Computed values

Mg2HfGa5 (No. 139) by r2SCAN+SOC → N(E) within ~0.2 eV of EF 0.303 states/eV per atom
lithium hexafluorotitanate (No. 162), neutral vacancy on the F sublattice (V_F), 27-atom cell by DFT (r2SCAN) → mean radial displacement of the defect's first coordination shell (positive outward) 0.302 Å, largest displacement of a host atom 0.393 Å
In3AlP4 (No. 166), (11-20) facet, 7.6 Å film by hybrid DFT (HSE06) (remark: doubtful: it includes the strain energy of another functional's geometry) → surface energy per unit area 0.53 J/m2
Hf3Ti3Ge2Si (P-62m), (10-10) surface, 6.0 Å film by r2SCAN+SOC → surface energy per unit area 2.37 J/m2
majindeite (Mg2Mo3O8) by DFT-PBEsol (remark: doubtful: a label or description may not fit the structure that was computed) → N(E) within ~0.4 eV of EF 0.076 states/eV per atom
Si4Ge3Sn (No. 38), neutral vacancy on the Si sublattice (V_Si) (next to 2 Ge, 1 Si and 1 Sn), 32-atom cell by hybrid DFT (HSE06) → calculated energy gap between occupied and unoccupied states 0.000 eV
Pt7Cu4 (No. 2), (010) facet, 4.6 Å film by hybrid DFT (HSE06) → WF 5.39 eV
Mg4IrCu (No. 97), Mg-site Cd (Cd_Mg), 1 in 32 by DFT (r2SCAN) → N(E) within ~0.4 eV of EF 0.263 states/eV per atom
HfZr2Ga2 (No. 127), (100) facet, 3.6 Å film by SevenNet-l3i5 (machine-learned potential) → surface energy per unit area 1.85 J/m2
Nb3As2P (Imm2), (010) surface, 10.2 Å film by GAM → WF 4.45 eV
c-zirconium(IV) nitride, Zr-site Pb (Pb_Zr), 1 in 12 by HISS → calculated largest spacing between adjacent energy levels near the Fermi level 2.072 eV, calculated energy gap between occupied and unoccupied states 2.072 eV [measured: undoped Zr3N4 (cubic (c-Zr3N4), I-43d): band gap 1.6 eV]
In5AlAs2Sb4 (No. 25), neutral antisite In on the Sb sublattice (In_Sb) (site 4 of 4), 24-atom cell by OFR2 → N(E) within ~0.4 eV of EF 0.410 states/eV per atom
K3NiO2 (P42/mnm), (100) surface, 12.0 Å film by DFT-PBEsol → surface energy per unit area 0.52 J/m2
Ca2CoNiN2 (No. 47) by DFT (r2SCAN) → unit-cell edge length a 3.487 Å, unit-cell parameter b 3.524 Å, cell length c 7.084 Å
Hf4FeSi (No. 124) by hybrid DFT (HSE06) → N(E) within ~0.4 eV of EF 0.672 states/eV per atom
Rb2TeCl2Br4 (I4/m), Al substituting for Te, 1 in 4 by DFT-PBEsol (remark: doubtful) → ΔE_sub -2.27 eV
Ca4Al6O13 (I-43m), In substituting for Ca, 1 in 8 by DFT-PBEsol → calculated largest spacing between adjacent energy levels near the Fermi level 2.520 eV, calculated energy gap between occupied and unoccupied states 0.169 eV
Ga5Al3P3As5 (No. 156) by DFT (r2SCAN) → unit-cell edge length a 3.945 Å, cell length c 26.00 Å
YAuSi (P-6m2) by DFT-PBEsol (remark: doubtful: it relaxed to a cell whose proportions differ from the given one's by over 8%; without LO-TO splitting) → highest Γ-point phonon frequency 322 cm-1
Co5Pt7 (No. 8), neutral antisite Pt on the Co sublattice (Pt_Co) (site 3 of 5), 36-atom cell by EV93 → N(E) within ~0.4 eV of EF 1.008 states/eV per atom, spin polarization near the Fermi level -45.22 %, net spin magnetisation per cell 33.12 μB, highest spin magnetic moment among all atomic sites 1.952 μB
In4GaAl3P8 (No. 6), neutral vacancy on the In sublattice (V_In) (site 4 of 4), 32-atom cell by DFT (r2SCAN) → mean radial displacement of the defect's first coordination shell (positive outward) -0.205 Å, largest displacement of a host atom 0.240 Å
CaTaNi4Pd2 (No. 115) by MACE-MPA-0 (machine-learned potential) → mixing energy relative to CaTaPd6 and CaTaNi6 in the P4/mmm structure 29.99 meV/atom
BaIrGe3 (No. 107), Ge-site As (As_Ge) (4-fold site), 1 in 15 by DFT (r2SCAN) → ΔE_sub -0.36 eV
Pt5In (No. 12) by hybrid DFT (HSE06) → N(E) within ~0.2 eV of EF 0.689 states/eV per atom
hafnium germanate (No. 15), Hf-site Pb (Pb_Hf), 1 in 4 by hybrid DFT (HSE06) → calculated largest spacing between adjacent energy levels near the Fermi level 3.479 eV, calculated energy gap between occupied and unoccupied states 3.479 eV
Ba5B4O10F2 (C2/c), Be substituting for B (site 2 of 2), 1 in 8 by HSE12 → calculated energy gap between occupied and unoccupied states 3.533 eV, net spin magnetisation per cell 1 μB, highest spin magnetic moment among all atomic sites 0.450 μB
WCo3 (Pmmn) by hybrid DFT (HSE06) (remark: doubtful: it includes the strain energy of another functional's geometry) → formation energy per atom 0.28 eV per atom
digallium pentatelluride (No. 87), (101) facet, 20.6 Å film by PET-MAD-S 1.6+D3(BJ) (machine-learned potential) → surface energy per unit area 0.44 J/m2
PdPt3Ge2 (No. 26), neutral vacancy on the Pt sublattice (V_Pt) (site 1 of 3), 24-atom cell by DFT (r2SCAN) → N(E) within ~0.4 eV of EF 0.214 states/eV per atom
TaNbO5 (P2/m) by HSE12s → calculated largest spacing between adjacent energy levels near the Fermi level 3.462 eV, calculated energy gap between occupied and unoccupied states 3.462 eV
Sc2CrReCSi2 (No. 1) by hybrid DFT (HSE06) → volume 14.6 Å3/atom
ScPt2Zn (No. 123) by vdW-DF → formation energy per atom -1.02 eV per atom